crystal	symmetry	case	method	remark	result
trigonal Al5GaN5P	No. 156	under biaxial strain of +2% in the (0001) plane	vdW-DF-cx	-	mean density of states in a window of roughly ±0.4 eV centred on E_F 0.066 states/eV per atom
rhombohedral tin germanide Sn3Ge4	No. 166	-	DFT-PBEsol	-	mean density of states in a window of roughly ±0.4 eV centred on E_F 0.085 states/eV per atom; VRH shear modulus G 30.75 GPa; E_Hill 77.46 GPa; C11 98.23 GPa; C12 34.31 GPa; C13 28.08 GPa
La3SnN	Pm-3m	-	DFT-HSE06	-	mean density of states in a window of roughly ±0.4 eV centred on E_F 0.544 states/eV per atom; maximum phonon frequency at Γ (simulation cell) 323.1 1/cm
trigonal Ba3CaFeO9Ru	No. 156	-	vdW-DF-cx+U	-	mean density of states in a window of roughly ±0.4 eV centred on E_F 0.377 states/eV per atom; spin polarization P close to the Fermi level 75.75 %; maximum spin magnetic moment on a single atom 2.936 μB
orthorhombic intermetallic MgHfNi2	No. 71	-	r2SCAN+rVV10	-	mean density of states in a window of roughly ±0.4 eV centred on E_F 0.648 states/eV per atom
tetragonal intermetallic PdAuNi2Sn8	No. 139	-	WC	-	mean density of states in a window of roughly ±0.4 eV centred on E_F 0.445 states/eV per atom
trigonal Se3TeVW	No. 156	with the lattice vectors of WMoSe3Te	r2SCAN+D3(BJ)	-	mean density of states in a window of roughly ±0.4 eV centred on E_F 0.226 states/eV per atom; spin polarization P close to the Fermi level -19.95 %; maximum spin magnetic moment on a single atom 1.131 μB
triclinic intermetallic CuAg3In2	No. 1	-	r2SCAN+rVV10	-	mean density of states in a window of roughly ±0.4 eV centred on E_F 0.267 states/eV per atom; alloy formation enthalpy from the C2/c parent compounds Ag2In and Cu2In 36.33 meV/atom
hexagonal niobium telluride NbTe2	No. 194	-	HSE06+D3(BJ)	-	mean density of states in a window of roughly ±0.4 eV centred on E_F 0.485 states/eV per atom
orthorhombic molybdenum indium gallium oxide Mo2InGaO8	No. 44	-	DFT-PBEsol	-	mean density of states in a window of roughly ±0.4 eV centred on E_F 0.385 states/eV per atom; spin polarization P close to the Fermi level 38.03 %; VRH shear modulus G 76.72 GPa; E_Hill 204.9 GPa; maximum phonon frequency at Γ (simulation cell) 722.5 1/cm; maximum spin magnetic moment on a single atom 0.673 μB
cubic MgO4Ti2	-	-	DFT-r2SCAN	-	mean density of states in a window of roughly ±0.4 eV centred on E_F 0.591 states/eV per atom
tetragonal intermetallic RhPt5	No. 123	-	DFT-HSE06	-	mean density of states in a window of roughly ±0.4 eV centred on E_F 1.167 states/eV per atom
rhombohedral intermetallic Zr2VW	No. 166	-	rev-vdW-DF2	-	mean density of states in a window of roughly ±0.4 eV centred on E_F 1.399 states/eV per atom; maximum spin magnetic moment on a single atom 1.774 μB
trigonal titanium molybdenum aluminum carbide Ti5MoAl2C4	No. 156	-	DFT (LDA)	-	mean density of states in a window of roughly ±0.4 eV centred on E_F 0.343 states/eV per atom
tetragonal GeMg4Mn4Si3	No. 107	uniaxial strain ∥ [110]: +1.5%	TM	not the ground state; doubtful: the cell isn't fully relaxed	mean density of states in a window of roughly ±0.4 eV centred on E_F 0.525 states/eV per atom; spin polarization P close to the Fermi level -18.97 %; maximum spin magnetic moment on a single atom 2.117 μB; energy relative to the unstrained structure 1.442 meV/atom; longitudinal stress in uniaxial tension (+) or compression (−) 1.872 GPa
tetragonal intermetallic MnRh2Sn	No. 139	-	DFT-HSE06	-	mean density of states in a window of roughly ±0.4 eV centred on E_F 0.197 states/eV per atom; VRH shear modulus G 78.59 GPa; E_Hill 206.0 GPa; maximum phonon frequency at Γ (simulation cell) 236.9 1/cm; maximum spin magnetic moment on a single atom 4.382 μB; Poisson's ratio ν_H in the Hill approximation 0.311
monoclinic intermetallic Hf2ZrIr6Pt3	No. 12	under biaxial strain of +0.75% in the (001) plane	MS-B86bl	-	mean density of states in a window of roughly ±0.4 eV centred on E_F 0.485 states/eV per atom; energy relative to the unstrained structure 3.345 meV/atom; half-trace of the in-plane stress tensor (compression negative) 4.645 GPa
trigonal barium iron niobium oxide Ba3FeNb2O9	No. 164	-	DFT-PBEsol	-	mean density of states in a window of roughly ±0.4 eV centred on E_F 0.179 states/eV per atom; spin polarization P close to the Fermi level -98.94 %; VRH shear modulus G 80.73 GPa; E_Hill 206.5 GPa; C11 268.8 GPa; C12 101.8 GPa
monoclinic Mo2ReS5Te	No. 8	-	rev-vdW-DF2	-	mean density of states in a window of roughly ±0.4 eV centred on E_F 0.489 states/eV per atom
orthorhombic ordered PtSi0.5Ge0.5	No. 26	-	DFT-HSE06	-	mean density of states in a window of roughly ±0.4 eV centred on E_F 0.207 states/eV per atom; VRH shear modulus G 64.48 GPa; E_Hill 172.4 GPa; maximum phonon frequency at Γ (simulation cell) 393.6 1/cm; alloy formation enthalpy from the Pnma parent compounds PtSi and PtGe 14.22 meV/atom; Poisson's ratio ν_H in the Hill approximation 0.337
tetragonal intermetallic Hf4RhAg	No. 123	-	r2SCAN+SOC	-	mean density of states in a window of roughly ±0.4 eV centred on E_F 0.558 states/eV per atom
SnZr3SeTe7	Pm	-	rVV10	-	mean density of states in a window of roughly ±0.4 eV centred on E_F 0.365 states/eV per atom; VRH shear modulus G 14.26 GPa; E_Hill 36.67 GPa; Poisson's ratio ν_H in the Hill approximation 0.286
monoclinic intermetallic Nb6Pt3CuNi2	No. 12	20 GPa	r2SCAN-L	-	mean density of states in a window of roughly ±0.4 eV centred on E_F 0.622 states/eV per atom
GeSi5C5Sn	P3m1	-	PBEsol+D3(BJ)	-	mean density of states in a window of roughly ±0.4 eV centred on E_F 0.114 states/eV per atom
Ta3NbS8	R-3m	-	BEEF-vdW	-	mean density of states in a window of roughly ±0.4 eV centred on E_F 0.478 states/eV per atom
monoclinic titanium tantalum germanide Ti3TaGe2	No. 10	-	DFT-PBEsol	-	mean density of states in a window of roughly ±0.4 eV centred on E_F 0.751 states/eV per atom; maximum phonon frequency at Γ (simulation cell) 321.1 1/cm
trigonal intermetallic ZrTa2Rh9	No. 164	-	r2SCAN+rVV10	-	mean density of states in a window of roughly ±0.4 eV centred on E_F 0.618 states/eV per atom
CoRh3Si8	P422	-	DFT-HSE06	-	mean density of states in a window of roughly ±0.4 eV centred on E_F 0.244 states/eV per atom; maximum phonon frequency at Γ (simulation cell) 446.9 1/cm; alloy formation enthalpy from the I4/mcm parent compounds CoSi2 and RhSi2 17.38 meV/atom
orthorhombic intermetallic Hf2Ti2In	No. 71	-	DFT (LDA)	-	mean density of states in a window of roughly ±0.4 eV centred on E_F 1.173 states/eV per atom
WTiC2	P-6	-	r2SCAN+SOC	-	mean density of states in a window of roughly ±0.4 eV centred on E_F 0.553 states/eV per atom
orthorhombic intermetallic Mo3Rh5	No. 38	-	DFT (LDA)	-	mean density of states in a window of roughly ±0.4 eV centred on E_F 0.800 states/eV per atom
VHfTaC3	P-3m1	-	HISS+SOC	-	mean density of states in a window of roughly ±0.4 eV centred on E_F 0.219 states/eV per atom